Simulation summary

We ran r2SCAN+SOC on electrons in ZnS [P3m1] and found that its highest power factor over relaxation time (300 K) is 1.7 ×10¹⁰ W/(m K² s), its highest power factor over relaxation time (600 K) is 4.4 ×10¹⁰ W/(m K² s) and its highest power factor over relaxation time (900 K) is 8.1 ×10¹⁰ W/(m K² s). When negative charge carriers (e⁻) in orthorhombic Y2SiO4Se [#57] is calculated with HSE06+SOC, the highest power factor over relaxation time (with a coefficient of at least 100 microvolt per K, 300 K) is 10 ×10¹⁰ W/(m K² s).